{"formula": "Ca4O6Rh", "sg": "R-3c", "xc": "r2SCAN", "average vibrational frequency of the calcium atoms [cm-1]": 215, "average vibrational frequency of the rhodium atoms [cm-1]": 263, "average vibrational frequency of the oxygen atoms [cm-1]": 382}
{"formula": "Er3GaNiS7", "sg": "P63", "xc": "r2SCAN", "average vibrational frequency of the erbium atoms [cm-1]": 98, "average vibrational frequency of the nickel atoms [cm-1]": 155, "average vibrational frequency of the gallium atoms [cm-1]": 193, "average vibrational frequency of the sulfur atoms [cm-1]": 249}
{"formula": "Cd5O6Zn", "sg": "C2/m", "xc": "r2SCAN", "average vibrational frequency of the cadmium atoms [cm-1]": 133, "average vibrational frequency of the zinc atoms [cm-1]": 143, "average vibrational frequency of the oxygen atoms [cm-1]": 327}
{"formula": "La3AlVS7", "sg": "P63", "xc": "r2SCAN", "average vibrational frequency of the lanthanum atoms [cm-1]": 106, "average vibrational frequency of the aluminum atoms [cm-1]": 338, "average vibrational frequency of the vanadium atoms [cm-1]": 202, "average vibrational frequency of the sulfur atoms [cm-1]": 233}
{"formula": "F5FeRb2", "sg": "Pnma", "xc": "r2SCAN+U", "average vibrational frequency of the rubidium atoms [cm-1]": 85, "average vibrational frequency of the iron atoms [cm-1]": 278, "average vibrational frequency of the fluorine atoms [cm-1]": 259}
{"formula": "AgBaLaSSe2", "sg": "Cmcm", "xc": "r2SCAN+rVV10", "average vibrational frequency of the silver atoms [cm-1]": 89, "average vibrational frequency of the barium atoms [cm-1]": 79, "average vibrational frequency of the lanthanum atoms [cm-1]": 113, "average vibrational frequency of the selenium atoms [cm-1]": 126, "average vibrational frequency of the sulfur atoms [cm-1]": 221}
{"formula": "Al2GeS", "sg": "I-42d", "xc": "r2SCAN", "average vibrational frequency of the aluminum atoms [cm-1]": 280, "average vibrational frequency of the germanium atoms [cm-1]": 178, "average vibrational frequency of the sulfur atoms [cm-1]": 244}
{"formula": "F13Hf2Na5", "sg": "C2/m", "xc": "r2SCAN", "average vibrational frequency of the sodium atoms [cm-1]": 187, "average vibrational frequency of the hafnium atoms [cm-1]": 173, "average vibrational frequency of the fluorine atoms [cm-1]": 296}
{"formula": "Zn3InGaO6", "sg": "R3m", "xc": "r2SCAN", "average vibrational frequency of the zinc atoms [cm-1]": 185, "average vibrational frequency of the indium atoms [cm-1]": 175, "average vibrational frequency of the gallium atoms [cm-1]": 248, "average vibrational frequency of the oxygen atoms [cm-1]": 452}
{"formula": "Ge8Ni5Sc9", "sg": "Immm", "xc": "r2SCAN", "average vibrational frequency of the scandium atoms [cm-1]": 196, "average vibrational frequency of the nickel atoms [cm-1]": 170, "average vibrational frequency of the germanium atoms [cm-1]": 178}
{"formula": "BeO4S", "sg": "I-4", "xc": "r2SCAN", "average vibrational frequency of the beryllium atoms [cm-1]": 660, "average vibrational frequency of the sulfur atoms [cm-1]": 712, "average vibrational frequency of the oxygen atoms [cm-1]": 557}
{"formula": "Hf2FePtBi2", "sg": "I-42d", "xc": "r2SCAN", "average vibrational frequency of the hafnium atoms [cm-1]": 122, "average vibrational frequency of the iron atoms [cm-1]": 224, "average vibrational frequency of the platinum atoms [cm-1]": 120, "average vibrational frequency of the bismuth atoms [cm-1]": 114}
{"formula": "Eu2IP", "sg": "R-3m", "xc": "r2SCAN+rVV10", "phonon band centre [cm-1]": 119, "TD derived from the average phonon frequency [K]": 228, "maximum phonon gap width Δω_max [cm-1]": 87, "zero-point energy [meV per atom]": 22.1, "cv at 298 K [kJ/(kg K)]": 0.208}
{"formula": "ScSb3S6", "sg": "P21/m", "xc": "r2SCAN+rVV10", "average vibrational frequency of the scandium atoms [cm-1]": 183, "average vibrational frequency of the antimony atoms [cm-1]": 109, "average vibrational frequency of the sulfur atoms [cm-1]": 224}
{"formula": "In2NiTb", "sg": "Cmcm", "xc": "r2SCAN", "average vibrational frequency of the terbium atoms [cm-1]": 93, "average vibrational frequency of the nickel atoms [cm-1]": 155, "average vibrational frequency of the indium atoms [cm-1]": 119}
{"formula": "ZnInAlTe2Se2", "sg": "P1", "xc": "r2SCAN+rVV10", "average vibrational frequency of the zinc atoms [cm-1]": 137, "average vibrational frequency of the indium atoms [cm-1]": 121, "average vibrational frequency of the aluminum atoms [cm-1]": 295, "average vibrational frequency of the tellurium atoms [cm-1]": 109, "average vibrational frequency of the selenium atoms [cm-1]": 144}
{"formula": "O12P3Ti2Tl", "sg": "R-3c", "xc": "r2SCAN", "average vibrational frequency of the thallium atoms [cm-1]": 45, "average vibrational frequency of the titanium atoms [cm-1]": 321, "average vibrational frequency of the phosphorus atoms [cm-1]": 639, "average vibrational frequency of the oxygen atoms [cm-1]": 498}
{"formula": "BeSb2Si", "sg": "I-42d", "xc": "r2SCAN+rVV10", "average vibrational frequency of the beryllium atoms [cm-1]": 464, "average vibrational frequency of the silicon atoms [cm-1]": 318, "average vibrational frequency of the antimony atoms [cm-1]": 127}
{"formula": "Al4BaO7", "sg": "Pmn21", "xc": "r2SCAN", "average vibrational frequency of the barium atoms [cm-1]": 74, "average vibrational frequency of the aluminum atoms [cm-1]": 486, "average vibrational frequency of the oxygen atoms [cm-1]": 486}
{"formula": "CrN3Zn2", "sg": "Cmc21", "xc": "r2SCAN", "phonon band centre [cm-1]": 368, "TD derived from the average phonon frequency [K]": 707, "maximum phonon gap width Δω_max [cm-1]": 102, "zero-point energy [meV per atom]": 68.5, "cv at 298 K [kJ/(kg K)]": 0.500}
{"formula": "LaMo2O8Rb", "sg": "P4/nnc", "xc": "r2SCAN", "average vibrational frequency of the rubidium atoms [cm-1]": 72, "average vibrational frequency of the lanthanum atoms [cm-1]": 130, "average vibrational frequency of the molybdenum atoms [cm-1]": 291, "average vibrational frequency of the oxygen atoms [cm-1]": 422}
{"formula": "Cl3In", "sg": "C2/m", "xc": "r2SCAN+rVV10", "average vibrational frequency of the indium atoms [cm-1]": 130, "average vibrational frequency of the chlorine atoms [cm-1]": 181}
{"formula": "rock-salt MgS", "xc": "r2SCAN", "average vibrational frequency of the magnesium atoms [cm-1]": 224, "average vibrational frequency of the sulfur atoms [cm-1]": 232}
{"formula": "Al4Ba3Pt4", "sg": "Cmcm", "xc": "r2SCAN", "average vibrational frequency of the barium atoms [cm-1]": 73, "average vibrational frequency of the platinum atoms [cm-1]": 81, "average vibrational frequency of the aluminum atoms [cm-1]": 264}